Simulation summary

Formula	Symmetry	Theory	Result
La3Y	R-3m	DFT (r2SCAN)	worst-axis ρ_0λ 33.7 ×10⁻¹⁶ Ω m²
HfPd7As2	I4/mmm	DFT (r2SCAN)	worst-axis ρ_0λ 27.1 ×10⁻¹⁶ Ω m²
MnRhAs2	P-3m1	DFT (r2SCAN)	worst-axis ρ_0λ 17.8 ×10⁻¹⁶ Ω m²; spin polarization P of the electric current 55 %
Sr2Ru2Ge2C	C2/m	DFT (r2SCAN)	worst-axis ρ_0λ 56.0 ×10⁻¹⁶ Ω m²
NiAu4Zn5	P4/mmm	DFT (r2SCAN)	worst-axis ρ_0λ 11.0 ×10⁻¹⁶ Ω m²
Sc2RuZn2	I4/mmm	DFT (r2SCAN)	worst-axis ρ_0λ 26.1 ×10⁻¹⁶ Ω m²
EuMn2O5	Pbam	r2SCAN+U	worst-axis ρ_0λ 400 ×10⁻¹⁶ Ω m²; spin polarization P of the electric current 100 %
Cs4CuSb2Br12	C2/m	r2SCAN+U+rVV10	worst-axis ρ_0λ 511 ×10⁻¹⁶ Ω m²
Ba2Pd4GeBi3	P-4m2	r2SCAN+rVV10	worst-axis ρ_0λ 44.4 ×10⁻¹⁶ Ω m²
Ti3VRu2	P4/mmm	DFT (r2SCAN)	worst-axis ρ_0λ 24.2 ×10⁻¹⁶ Ω m²
Fe2Ni9Zn	P4/mmm	DFT (r2SCAN)	worst-axis ρ_0λ 11.3 ×10⁻¹⁶ Ω m²; spin polarization P of the electric current 72 %
La2TaIr3Si4	P-4m2	DFT (r2SCAN)	worst-axis ρ_0λ 27.3 ×10⁻¹⁶ Ω m²